elementary step CoCl2* + SiH3* → CoCl* + SiH3Cl* on Co/Si-terminated CoSi2(110) by rev-vdW-DF2 (remark: further bonds break past the saddle) -> Co–Cl distance in the transition state, breaking bond 4.35 Å, TS Cl···Si distance (bond formation) 2.62 Å, absolute value of the transition-state imaginary frequency, frozen slab 22 cm⁻¹, net atomic Bader charges summed over the adsorbate in the transition state -1.00 e, ΔZPE‡ (forward) -0.03 eV
the reaction CH3OH* → CH3* + OH* on Rh(211) precovered with 1.7 acac per nm², 1.78 nm² cell, acac: acetylacetonate by harmonic transition-state theory on optB88-vdW//rev-vdW-DF2 (remark: the same calculation in rev-vdW-DF2 missed its lab check on clean surfaces' barriers) -> log10 of the forward rate constant in s⁻¹ at 200 °C -3.4, log10 of the forward rate constant in s⁻¹ at 300 °C -0.6, log10 of the forward rate constant in s⁻¹ at 400 °C 1.5, common logarithm of the rate constant of the back reaction in s⁻¹ per site, at 300 °C and unit coverages -6.6, common logarithm of the reaction probability per surface collision from the gas phase at 300 °C, layer blocking not included -8.0
O2 dissociation (O2* → 2 O*) on Ir(211) with 1.6 preadsorbed Cp ligands per nm², periodic surface cell of 1.82 square nanometres by r²SCAN+rVV10//rev-vdW-DF2 (remark: the same calculation in rev-vdW-DF2 missed its lab check on clean surfaces' barriers) -> ETS − EIS, with the adsorbed reactant as initial state 0.02 eV, Ea of the reverse step, with the products adsorbed apart as the reference 2.81 eV
reaction HfCpCl3* → HfCl3* + (Cp)* on Si-terminated HfSi(210) (axes b < c < a) by r²SCAN+rVV10//rev-vdW-DF2 (remark: the same calculation in rev-vdW-DF2 missed its lab check; DFT didn't follow the whole path) -> ETS − EIS, with the adsorbed reactant as initial state 0.83 eV, transition-state energy relative to the gas-phase reactant -1.66 eV